| Compound | Space group | System | Method | Remark | Result |
|---|---|---|---|---|---|
| ScTiRh | P4/nmm | iron substituting for rhodium, 1 out of 8 | HSE06 | - | density of electronic states g(E) within roughly 0.4 eV on either side of the Fermi level 0.495 states/eV per atom |
| HfTe3 | P2_1/m | - | rVV10 | - | density of electronic states g(E) within roughly 0.4 eV on either side of the Fermi level 0.334 states/eV per atom |
| Hf3Co4Ge4 | C2/m | W substituting for Hf (6-fold site), 1 in 9 | HSE06 | - | density of electronic states g(E) within roughly 0.4 eV on either side of the Fermi level 0.358 states/eV per atom |
| Ti2Nb4CN5 | P1 | boron substituting for nitrogen (site 1 of 5), 1 out of 15 | HSE12s | - | density of electronic states g(E) within roughly 0.4 eV on either side of the Fermi level 0.326 states/eV per atom |
| Ru3PtAl4 | Pmmm | germanium substituting for aluminum (next to 6 Al, 2 Pt and 6 Ru), 1 out of 16 | r2SCAN+D3(BJ)-ATM+SOC | - | density of electronic states g(E) within roughly 0.4 eV on either side of the Fermi level 0.438 states/eV per atom |
| Ti8C3N2 | C2/m | - | PBEsol | - | density of electronic states g(E) within roughly 0.4 eV on either side of the Fermi level 0.466 states/eV per atom |
| orthorhombic LaTiO3 | - | tin substituting for titanium, 1 out of 8 | PBEsol | doubtful: the cells may be in different spin or electronic states, so their differences needn't come from the stated change | density of electronic states g(E) within roughly 0.4 eV on either side of the Fermi level 0.508 states/eV per atom |
| Au3Ga2Al | Pmmn | - | HSE06 | - | density of electronic states g(E) within roughly 0.4 eV on either side of the Fermi level 0.253 states/eV per atom |
| cubic Ti2C | - | - | OFR2 | - | density of electronic states g(E) within roughly 0.4 eV on either side of the Fermi level 0.529 states/eV per atom |
| Pd8Cu3 | C2/m | - | r2SCAN | - | density of electronic states g(E) within roughly 0.4 eV on either side of the Fermi level 1.186 states/eV per atom |
| TiSnTaS6 | Cm | neutral S vacancy (next to 2 Sn and 1 Ti), 27-atom cell | rVV10 | - | density of electronic states g(E) within roughly 0.4 eV on either side of the Fermi level 0.252 states/eV per atom |
| ordered TaPtSe2.5Te1.5 | P3m1 | neutral selenium-on-tellurium antisite defect (site 2 of 3), 36-site supercell | HSE06+D3(BJ) | - | density of electronic states g(E) within roughly 0.4 eV on either side of the Fermi level 0.322 states/eV per atom |
| Pd5Au2Cu | I4/mmm | silver substituting for palladium (next to 4 Au and 8 Pd), 1 out of 20 | TM | - | density of electronic states g(E) within roughly 0.4 eV on either side of the Fermi level 1.002 states/eV per atom |
| Ta2N | P-31m | bismuth substituting for tantalum, 1 out of 18 | r2SCAN | - | density of electronic states g(E) within roughly 0.4 eV on either side of the Fermi level 0.382 states/eV per atom |
| W2Ru3Ir3 | P-6m2 | neutral tungsten-on-ruthenium antisite defect, 24-site supercell | r2SCAN+SOC | - | density of electronic states g(E) within roughly 0.4 eV on either side of the Fermi level 0.592 states/eV per atom |
| Ca4YSe5 | I4/m | chlorine substituting for selenium (next to 4 Ca and 2 Y), 1 out of 15 | PBEsol | - | density of electronic states g(E) within roughly 0.4 eV on either side of the Fermi level 0.272 states/eV per atom |
| V7Ru | Im-3m | neutral ruthenium-on-vanadium antisite defect (next to 2 Ru and 6 V), 32-site supercell | PBEsol | - | density of electronic states g(E) within roughly 0.4 eV on either side of the Fermi level 1.180 states/eV per atom |
| TaAu5 | Amm2 | zirconium substituting for tantalum, 1 out of 6 | r2SCAN | - | density of electronic states g(E) within roughly 0.4 eV on either side of the Fermi level 0.483 states/eV per atom |
| La2YNi2B2N3 | I4/mmm | oxygen substituting for nitrogen (next to 1 B), 1 out of 15 | HSE06 | - | density of electronic states g(E) within roughly 0.4 eV on either side of the Fermi level 0.289 states/eV per atom |
| HfPd5In4 | P4/mmm | - | r2SCAN | - | density of electronic states g(E) within roughly 0.4 eV on either side of the Fermi level 0.350 states/eV per atom |
| Mg2Sc2Au2AgZn | P-4m2 | neutral Zn-on-Ag antisite, 32-atom cell | r2SCAN+SOC | - | density of electronic states g(E) within roughly 0.4 eV on either side of the Fermi level 0.476 states/eV per atom |
| SbAsAg2Se4 | P2/m | - | PBEsol | - | density of electronic states g(E) within roughly 0.4 eV on either side of the Fermi level 0.199 states/eV per atom; ΔH_mix relative to SbAgSe2 (R-3m) and AsAgSe2 (R-3m) 9.550 meV per atom |
| MoVSe2Te2 | P3m1 | scandium substituting for vanadium, 1 out of 4 | r2SCAN+rVV10 | - | density of electronic states g(E) within roughly 0.4 eV on either side of the Fermi level 0.350 states/eV per atom; spin polarization near EF 30.39 %; M_tot per cell 4.212 μ_B; highest spin moment of any atom 1.454 μ_B |
| LaRuIrAs2 | I-4m2 | - | OFR2 | - | density of electronic states g(E) within roughly 0.4 eV on either side of the Fermi level 0.540 states/eV per atom |
| Co4Pd3Ni3 | P3m1 | Zn substituting for Pd (site 3 of 3), 11.1% Zn | GAM | - | density of electronic states g(E) within roughly 0.4 eV on either side of the Fermi level 1.122 states/eV per atom; spin polarization near EF -72.53 %; highest spin moment of any atom 1.975 μ_B |
| YLuNi8Cd2 | P-4m2 | - | PBEsol | - | density of electronic states g(E) within roughly 0.4 eV on either side of the Fermi level 0.867 states/eV per atom; ΔH_mix relative to YNi4Cd (F-43m) and LuNi4Cd (F-43m) 0.298 meV per atom |
| Nb12InSb3 | Pmmm | neutral niobium-site vacancy (site 3 of 5), 32-site supercell | HSE06 | doubtful: the average over energy may be far from the value at the Fermi level itself, and can even change the other way | density of electronic states g(E) within roughly 0.4 eV on either side of the Fermi level 0.602 states/eV per atom |
| CeMo2CSi2 | P4/mmm | aluminum substituting for silicon, 1 out of 8 | HSE06 | - | density of electronic states g(E) within roughly 0.4 eV on either side of the Fermi level 0.529 states/eV per atom |
| NbCo2Al3 | P4/mmm | cadmium substituting for aluminum (8-fold site), 1 out of 12 | r2SCAN+rVV10 | - | density of electronic states g(E) within roughly 0.4 eV on either side of the Fermi level 0.469 states/eV per atom |
| Ta4Cr7Mo | Cmm2 | close pair | SCAN+rVV10 | - | density of electronic states g(E) within roughly 0.4 eV on either side of the Fermi level 0.973 states/eV per atom |
| Pd5Si | Cmcm | neutral palladium-site vacancy (next to 12 Pd), 36-site supercell | r2SCAN+D3(BJ) | - | density of electronic states g(E) within roughly 0.4 eV on either side of the Fermi level 0.629 states/eV per atom |
| MoRu4Al3 | P4/mmm | - | HSE06 | - | density of electronic states g(E) within roughly 0.4 eV on either side of the Fermi level 0.250 states/eV per atom |